First-principles data

compound; functional; breaking C-H bond distance at the TS [Å]; hydrogen-oxygen distance in the activated complex (bond being formed) [Å]; transition-state imaginary-mode wavenumber with immobile slab atoms, sign dropped [1/cm]; q_ads(TS), net Bader charge [e]; E_ZPE(TS) − E_ZPE(IS) [eV]
cyclo[C(CH2CH3)CH(O)CHCHCHCH]* + O* → cyclo[C(CH2CH2)CH(O)CHCHCHCH]* + OH* on Ru(10-11); rev-vdW-DF2; 1.48; 1.31; 1532; -1.69; -0.18